Computed values

| compound | symmetry | system | method | remark | result |
|---|---|---|---|---|---|
| WSi2 | I4/mmm | Na on Si's site | DFT (r2SCAN) | not checked against measurements; may not be converged with the cell's size | solution energy (against bulk Na and bulk Si) 3.31 eV |
| amorphous SiO2 of low density | - | one HF molecule, at one cell's lowest site, centred 2.49 Å from the nearest atom of the undisturbed glass, closest contact H to O 1.59 Å | rev-vdW-DF2 on r2SCAN+rVV10 geometries | not checked against measurements; the glass is a bond-switching model | solution energy (from the free gas, negative if bound) -0.44 eV |
| Rh | Fm-3m, No. 225 | point defect Co_{Rh} | optB86b-vdW on r2SCAN geometries | not checked against measurements | solution energy (against bulk Co) 0.31 eV |
| TaC | Fm-3m, No. 225 | point defect Li_{Ta} | RPBE on r2SCAN geometries | not checked against measurements; may not be converged with the cell's size | solution energy (against bulk Li and bulk Ta) 1.37 eV |
| Na interstitial in a-Ti42Si8N50 | - | relaxed from the largest voids, mean over sites | RPBE on r2SCAN geometries | not checked against measurements; a learned potential made the glass | solution energy (against bulk Na) 0.02 eV |
| Al3Sc | Pm-3m, No. 221 | point defect Nb_{Al} | DFT (r2SCAN) | not checked against measurements | solution energy (against bulk Nb and bulk Al) 0.98 eV |
| Na interstitial in a-AlN | - | charge +1, Fermi level at mid-gap, mean over cells' lowest sites | HSE06 on r2SCAN geometries | not checked against measurements; a learned potential made the glass; the glass settled further in some cells | solution energy (against a free Na atom) -0.97 eV |
| amorphous Si4O5N2 | - | one Ne atom, at one cell's lowest site, centred 3.2 Å from the nearest atom of the undisturbed glass, closest contact Ne to O 3.20 Å | PBE0-D3(BJ) on r2SCAN+rVV10 geometries | not checked against measurements; a learned potential made the glass | solution energy (from the free gas, negative if bound) -0.10 eV |
| TiSi2 | Fddd, No. 70 | point defect Co_{Ti}, rich limits set by the pure elements or spontaneous vacancies, ignoring other compounds | PBEsol on r2SCAN geometries | not checked against measurements | solution energy (Ti-rich, Co from bulk Co) 1.71 eV; solution energy (Si-rich, Co from bulk Co) -0.30 eV |
| single Mg impurity in OSG (SiCOH) with a CH3/Si ratio of 1 | - | charge 0, mean over cells' lowest sites | PBEsol on r2SCAN geometries | not checked against measurements; the glass is a bond-switching model | solution energy (against bulk Mg) 1.15 eV; solution energy (against a free Mg atom) -0.57 eV |
| Zr | P6_3/mmc, No. 194 | point defect N_{i}, most stable site, N next to 6 Zr, N taken from NH3 with release of H2 | r2SCAN+rVV10 on rescaled r2SCAN geometries | the same calculation in r2SCAN missed its lab check on heats of solution | solution energy (without zero-point energy) -3.29 eV; solution energy (with zero-point energy from r2SCAN) -3.72 eV |
| NiAl | Pm-3m, No. 221 | point defect Mn_{Ni} | PBEsol on r2SCAN geometries | not checked against measurements | solution energy (against bulk Mn and bulk Ni) 1.32 eV |
| TiC | Fm-3m, No. 225 | point defect Mn_{Ti}, rich limits set by the pure elements or spontaneous vacancies, ignoring other compounds | PBEsol on r2SCAN geometries | not checked against measurements | solution energy (Ti-rich, Mn from bulk Mn) 1.41 eV; solution energy (C-rich, Mn from bulk Mn) 0.74 eV |
| Ir dissolved interstitially in amorphous silicon nitride SiN:H with 20% H | - | charge -1, Fermi level at mid-gap, mean over cells' lowest sites | r2SCAN+rVV10 on r2SCAN geometries | not checked against measurements; the glass is a bond-switching model | solution energy (against bulk Ir) 1.08 eV; solution energy (against a free Ir atom) -6.50 eV |
| an extra Ga atom in hydrogenated amorphous silicon carbonitride (SiCN:H) with 39% H | - | charge 0, mean over cells' lowest sites | DD-PBE0 on r2SCAN geometries | not checked against measurements; the glass is a bond-switching model; the glass settled further in some cells | solution energy (against a free Ga atom) -0.94 eV |
| TaSi2 | P6_222, No. 180 | point defect Pt_{Si} | RPBE on r2SCAN geometries | not checked against measurements | solution energy (against bulk Pt and bulk Si) 0.33 eV |
| Ru | P63/mmc | Hf on Ru's site | PBEsol on r2SCAN geometries | not checked against measurements | solution energy (against bulk Hf) -0.54 eV |
| Ti5Si3 | P63/mcm | Ni on Si's site, rich limits set by the pure elements or spontaneous vacancies, ignoring other compounds | RPBE on r2SCAN geometries | not checked against measurements; a lower electronic state may exist | solution energy (Ti-rich, Ni from bulk Ni) -0.44 eV; solution energy (Si-rich, Ni from bulk Ni) 1.56 eV |
| Al interstitial in a-Ta75Si25 | - | relaxed from the largest voids, mean over sites | RPBE on r2SCAN geometries | not checked against measurements; a learned potential made the glass | solution energy (against bulk Al) 0.95 eV |
| RhAl | Pm-3m, No. 221 | nitrogen trapped by the aluminum vacancy, N next to 4 Al and 1 Rh, one Rh atom moved from its own site to a site of Al, including the vacancy's formation, N taken from N2 gas, removed Al referred to the pure element | PBEsol on rescaled r2SCAN geometries | not checked against measurements | solution energy (without zero-point energy) 4.52 eV; solution energy (with zero-point energy from r2SCAN) 4.54 eV |
| RuAl | Pm-3m, No. 221 | phosphorus trapped by the aluminum vacancy, P next to 8 Ru and 6 Al, including the vacancy's formation, P taken from P2 gas, removed Al referred to the pure element | RPBE on rescaled r2SCAN geometries | not checked against measurements | solution energy (without zero-point energy) -0.76 eV; solution energy (with zero-point energy from r2SCAN) -0.74 eV |
| Ir | Fm-3m, No. 225 | point defect Si_{Ir} | optB86b-vdW on r2SCAN geometries | not checked against measurements | solution energy (against bulk Si) -0.40 eV |
| Al2O3 glass | - | one He atom, at one cell's lowest site, centred 2.5 Å from the nearest atom of the undisturbed glass, closest contact He to O 2.53 Å | r2SCAN+rVV10 | not checked against measurements; a learned potential made the glass | solution energy (from the free gas, negative if bound) 0.14 eV; zero-point correction to the solution energy 0.05 eV |
| extra calcium atom in fluorosilicate glass (SiOF) with F content of 7% | - | charge +1, Fermi level at mid-gap, mean over cells' lowest sites | HSE06 on r2SCAN geometries | not checked against measurements; the glass is a bond-switching model; charge or spin leaves the guest in some cells | solution energy (against a free Ca atom) -2.47 eV |